Ni2Pd2Au (space group P4/mmm, #123) by DFT (r2SCAN) (remark: the magnetic order is undecided) -> largest atomic moment 1.10 μB, magnetisation 0.35 T, size of the spin polarisation at Fermi level 60 %, lead of parallel spins over the best other order 1 meV per magnetic atom
V9InSn2 (space group P4/mmm) by DFT (r2SCAN) -> largest atomic moment 1.50 μB, magnetisation 0.00 T, size of the spin polarisation at Fermi level 0.00 %
La2Fe3Sn5 (space group Pmma, #51) by DFT (r2SCAN) -> largest atomic moment 2.99 μB, magnetisation 0.41 T, size of the spin polarisation at Fermi level 28 %
Cu2NbO4F (space group Cmc21, #36) by DFT (r2SCAN) -> largest atomic moment 0.63 μB, magnetisation 0.00 T, lead of parallel spins over the best other order -13 meV per magnetic atom
CeMnInCl6 (space group P42nm, #102) by r²SCAN+U -> largest atomic moment 4.52 μB, magnetisation 0.25 T, lead of parallel spins over the best other order 1 meV per magnetic atom
SrScO (space group P2/m, #10) by DFT (r2SCAN) -> largest atomic moment 0.21 μB, magnetisation 0.03 T, size of the spin polarisation at Fermi level 8 %
Mn4AlC3 (space group P63/mmc, #194) by DFT (r2SCAN) -> largest atomic moment 2.58 μB, magnetisation 0.00 T, size of the spin polarisation at Fermi level 0.00 %, lead of parallel spins over the best other order -28.9 meV per magnetic atom
CuNiHfO4 (space group Pc, #7) by r²SCAN+U -> largest atomic moment 1.66 μB, magnetisation 0.03 T, lead of parallel spins over the best other order -87 meV per magnetic atom
Ag4Mn3V5S16 (space group P1, #1) by r²SCAN+rVV10 -> largest atomic moment 3.36 μB, magnetisation 0.40 T, size of the spin polarisation at Fermi level 100 %, lead of parallel spins over the best other order 18 meV per magnetic atom
Ni2GeTe5 (space group R3m, #160) by r²SCAN+rVV10 -> largest atomic moment 0.31 μB, magnetisation 0.00 T, size of the spin polarisation at Fermi level 0.00 %, lead of parallel spins over the best other order -9 meV per magnetic atom
Ce3EuErN5 (space group R3m, #160) by DFT (r2SCAN) (remark: 4f moments left out; the magnetic order is undecided) -> largest atomic moment 6.52 μB, magnetisation 0.00 T, size of the spin polarisation at Fermi level 0.00 %, lead of parallel spins over the best other order -1 meV per magnetic atom
Ni3Pd13Te2 (space group C2/m, #12) by DFT (r2SCAN) (remark: the magnetic order is undecided) -> largest atomic moment 1.17 μB, magnetisation 0.19 T, size of the spin polarisation at Fermi level 15 %, lead of parallel spins over the best other order 1 meV per magnetic atom
La2FeVO6 (space group C2/m, #12) by r²SCAN+U -> largest atomic moment 3.47 μB, magnetisation 0.29 T, lead of parallel spins over the best other order -9 meV per magnetic atom
Mg2CoSe3 (space group P4/nmm, #129) by r²SCAN+rVV10 -> largest atomic moment 1.77 μB, magnetisation 0.00 T, size of the spin polarisation at Fermi level 0.00 %, lead of parallel spins over the best other order -74 meV per magnetic atom
MgCd2FeSn2O8 (space group P2221, #17) by r²SCAN+U -> largest atomic moment 3.48 μB, magnetisation 0.00 T, lead of parallel spins over the best other order -2 meV per magnetic atom
RhOSe (space group P-1) by r²SCAN+rVV10 (remark: the magnetic order is undecided) -> largest atomic moment 0.37 μB, magnetisation 0.02 T, size of the spin polarisation at Fermi level 0.00 %, lead of parallel spins over the best other order -2 meV per magnetic atom
BaMnNi3ZnInGeAs (space group P4/nmm) by DFT (r2SCAN) -> largest atomic moment 3.93 μB, magnetisation 0.00 T, size of the spin polarisation at Fermi level 0.00 %, lead of parallel spins over the best other order -410 meV per magnetic atom
BaFe2TiO6 (space group P3m1, #156) by r²SCAN+U (remark: the magnetic order is undecided) -> largest atomic moment 3.92 μB, magnetisation 0.24 T, lead of parallel spins over the best other order -210 meV per magnetic atom
V3Fe3Sn4 (space group Cm, #8) by DFT (r2SCAN) (remark: the magnetic order is undecided) -> largest atomic moment 2.75 μB, magnetisation 0.00 T, size of the spin polarisation at Fermi level 0.00 %, lead of parallel spins over the best other order -30 meV per magnetic atom
MgVO2 (space group R-3m) by hybrid DFT (HSE06) -> largest atomic moment 2.17 μB, magnetisation 0.00 T, lead of parallel spins over the best other order -271 meV per magnetic atom
Co2GaGe (space group Fm-3m) by DFT (r2SCAN) -> largest atomic moment 0.83 μB, magnetisation 0.36 T, size of the spin polarisation at Fermi level 27 %, lead of parallel spins over the best other order 50 meV per magnetic atom
ordered Zr1.5Ti0.5O3 (space group R3, #146) by DFT (r2SCAN) -> largest atomic moment 0.73 μB, magnetisation 0.00 T, size of the spin polarisation at Fermi level 0.00 %, lead of parallel spins over the best other order -30 meV per magnetic atom
BaCu2O3 (space group Pnma, #62) by r²SCAN+U -> largest atomic moment 0.61 μB, magnetisation 0.00 T, lead of parallel spins over the best other order -50.2 meV per magnetic atom
Eu3Cu2Se4 (space group R-3m) by DFT (r2SCAN) (remark: the magnetic order is undecided) -> largest atomic moment 6.84 μB, magnetisation 1.13 T, size of the spin polarisation at Fermi level 95 %, lead of parallel spins over the best other order 0.0 meV per magnetic atom